First-principles data

α-cristobalite SiO₂(101) surface with a single-silanol density of 4.9 nm⁻², reaction O-Zr(NMe2)3* + O3 → O-Zr(NMe2)2(NMeCH2-OOOH)* (oxidant's insertion; following O-H* + Zr(NMe2)4 → O-Zr(NMe2)3* + HNMe2; the grafted Zr is bonded to one O and one OH of the surface), 1.63 nm² supercell by r2SCAN+rVV10 (remark: an electron probably moves on adsorption; its electronic state is in doubt; the starting surface has a lower form; the surface has already gained unpaired spins) => zero-point vibrational energy (ZPVE) correction to the adsorption energy of the reactant before it reacts 0.06 eV